Calculated properties

rhombohedral AlTl2RbF6 [R-3m] was studied in r2SCAN, where its 4p-projected electron count per Rb site in the occupied bands equals 6.0, its occupied Rb 4p band centre relative to the VBM equals -7.99 eV, its 6s-projected electron count per Tl site in the occupied bands equals 1.8, its occupied Tl 6s band centre relative to the VBM equals -1.78 eV, its 6p-projected electron count per Tl site in the occupied bands equals 0.4 and its occupied Tl 6p band centre relative to the VBM equals -2.51 eV.
Within r2SCAN+rVV10, rhombohedral ZrAg3Y3Te8 [R-3m] is found to have a 4d-projected electron count per Ag site in the occupied bands of 9.9, an occupied Ag 4d band centre relative to the VBM of -3.86 eV, a 4d-projected electron count per Y site in the occupied bands of 1.9, a 4d-projected electron count per Zr site in the occupied bands of 2.6, an occupied Zr 4d band centre relative to the VBM of -2.76 eV and a 5s-projected electron count per Te site in the occupied bands of 1.8.